{"formula": "amorphous GeSe2", "case": "reaction Se-Se + CH3OH → Se-OCH3 + H-Se of one molecule with one Se-Se bond, at one 2.35 Å bond picked as typical, with the attacked Se bonded to 1 Se and 1 Ge, and the leaving Se to 1 Se and 1 Ge at an angle of 100° to the bond", "xc": "PBE0-D3(BJ) on r2SCAN+rVV10 geometries", "remark": "a learned potential made the glass", "calculated zone-center band gap of the bare supercell before adding the molecule [eV]": 2.59, "calculated Γ-point band gap of the supercell in the pre-reaction complex [eV]": 2.58, "calculated product-state energy gap of the cell at the Gamma point [eV]": 2.55}
{"formula": "organosilica glass (SiCOH) with Si:CH3 = 3:1 (model composition Si₃₀C₁₀O₅₅H₃₀)", "case": "reaction Si-O + H2S → Si-SH + H-O of one molecule with one Si-O bond, attack on Si bonded to 4 O, cleaving one typical 1.62 Å bond to O that bridges 2 Si at 136°", "xc": "PBE0-D3(BJ) on r2SCAN+rVV10 geometries", "remark": "the glass is a bond-switching model", "calculated zone-center band gap of the bare supercell before adding the molecule [eV]": 8.00, "calculated Γ-point band gap of the supercell in the pre-reaction complex [eV]": 6.63, "calculated product-state energy gap of the cell at the Gamma point [eV]": 6.44}
{"formula": "amorphous Zn₂SiO₄ network", "case": "reaction Si-O + H2 → Si-H + H-O of one molecule with one Si-O bond, for one 1.68 Å bond taken as typical, with O (coordinated to 1 Si and 3 Zn, at 87°, 108° and 108° to the bond) displaced from the attacked Si (4-fold coordinated by O)", "xc": "PBE0-D3(BJ) on r2SCAN+rVV10 geometries", "remark": "a learned potential made the glass", "calculated zone-center band gap of the bare supercell before adding the molecule [eV]": 4.85, "calculated Γ-point band gap of the supercell in the pre-reaction complex [eV]": 4.92}
{"formula": "amorphous Nb2O5", "case": "reaction Nb-O + H2 → Nb-H + H-O of one molecule with one Nb-O bond, at one 2 Å bond picked as typical, with the attacked Nb bonded to 6 O, and the leaving O to 2 Nb at an angle of 163° to the bond", "xc": "PBE0-D3(BJ) on r2SCAN+rVV10 geometries", "remark": "a learned potential made the glass", "calculated zone-center band gap of the bare supercell before adding the molecule [eV]": 5.09, "calculated Γ-point band gap of the supercell in the pre-reaction complex [eV]": 5.11}
{"formula": "amorphous Y₂Si₂O₇ network", "case": "reaction Si-O + NH3 → Si-NH2 + H-O of one molecule with one Si-O bond, attack on Si bonded to 4 O, cleaving one typical 1.67 Å bond to O that bridges 2 Si at 123°", "xc": "PBE0-D3(BJ) on r2SCAN+rVV10 geometries", "remark": "a learned potential made the glass", "calculated zone-center band gap of the bare supercell before adding the molecule [eV]": 6.87, "calculated Γ-point band gap of the supercell in the pre-reaction complex [eV]": 6.83, "calculated E_g (Γ point, TS) [eV]": 6.77, "calculated product-state energy gap of the cell at the Gamma point [eV]": 6.78}
{"formula": "amorphous SrTiO₃ network", "case": "reaction Ti-O + HCl → Ti-Cl + H-O of one molecule with one Ti-O bond, for one 1.8 Å bond taken as typical, with O (coordinated to 1 Ti and 3 Sr, at 109°, 114° and 124° to the bond) displaced from the attacked Ti (4-fold coordinated by O)", "xc": "PBE0-D3(BJ) on r2SCAN+rVV10 geometries", "remark": "a learned potential made the glass; the molecule falls apart with no barrier; the attacked bond doesn't fully break", "calculated product-state energy gap of the cell at the Gamma point [eV]": 5.49}
{"formula": "amorphous WO₃ network", "case": "reaction W-O + H2 → W-H + H-O of one molecule with one W-O bond, representative 1.69 Å W–O bond, attacked W with 5 O neighbours, leaving O with 1 W neighbours", "xc": "PBE0-D3(BJ) on r2SCAN+rVV10 geometries", "remark": "a learned potential made the glass; its cells are open ones, with large voids", "calculated zone-center band gap of the bare supercell before adding the molecule [eV]": 4.51, "calculated Γ-point band gap of the supercell in the pre-reaction complex [eV]": 4.54}
{"formula": "amorphous Hf2Si2O5N2", "case": "reaction Si-O + HCl → Si-Cl + H-O of one molecule with one Si-O bond, at one 1.7 Å bond picked as typical, with the attacked Si bonded to 3 O and 1 N, and the leaving O to 2 Si and 1 Hf at angles of 121° and 127° to the bond", "xc": "PBE0-D3(BJ) on r2SCAN+rVV10 geometries", "remark": "a learned potential made the glass", "calculated zone-center band gap of the bare supercell before adding the molecule [eV]": 4.96}
{"formula": "amorphous ZnSnO₃ network", "case": "reaction Zn-O + H2O → Zn-OH + H-O of one molecule with one Zn-O bond, for one 2.06 Å bond taken as typical, with O (coordinated to 3 Zn and 1 Sn, at 86°, 109° and 118° to the bond) displaced from the attacked Zn (4-fold coordinated by O)", "xc": "PBE0-D3(BJ) on r2SCAN+rVV10 geometries", "remark": "a learned potential made the glass", "calculated zone-center band gap of the bare supercell before adding the molecule [eV]": 3.16, "calculated Γ-point band gap of the supercell in the pre-reaction complex [eV]": 3.13, "calculated E_g (Γ point, TS) [eV]": 3.02, "calculated product-state energy gap of the cell at the Gamma point [eV]": 3.01}
{"formula": "amorphous La₂O₃ network", "case": "reaction La-O + HCl → La-Cl + H-O of one molecule with one La-O bond, at one 2.82 Å bond picked as typical, with the attacked La bonded to 6 O, and the leaving O to 5 La at angles of 81°, 85°, 93° and 175° to the bond", "xc": "PBE0-D3(BJ) on r2SCAN+rVV10 geometries", "remark": "a learned potential made the glass; the molecule falls apart with no barrier; the attacked bond doesn't fully break", "calculated product-state energy gap of the cell at the Gamma point [eV]": 5.72}
{"formula": "H-containing amorphous SiOCN (11 at.% H, simulated as Si₄₀O₄₀N₁₈C₁₀H₁₄)", "case": "reaction Si-N + H2S → Si-SH + H-N of one molecule with one Si-N bond, at one 1.74 Å bond picked for a low transition state, with the attacked Si bonded to 1 O, 1 N and 2 C, and the leaving N to 1 H and 2 Si at angles of 113° and 121° to the bond", "xc": "PBE0-D3(BJ) on r2SCAN+rVV10 geometries", "remark": "the glass is a bond-switching model; the attacked bond doesn't fully break", "calculated E_g (Γ point, TS) [eV]": 5.16, "calculated product-state energy gap of the cell at the Gamma point [eV]": 5.62}
{"formula": "amorphous TeO₂ network", "case": "reaction Te-O + HF → Te-F + H-O of one molecule with one Te-O bond, attack on Te bonded to 4 O, cleaving one typical 2.13 Å bond to O that bridges 2 Te at 132°", "xc": "PBE0-D3(BJ) on r2SCAN+rVV10 geometries", "remark": "a learned potential made the glass", "calculated zone-center band gap of the bare supercell before adding the molecule [eV]": 4.68}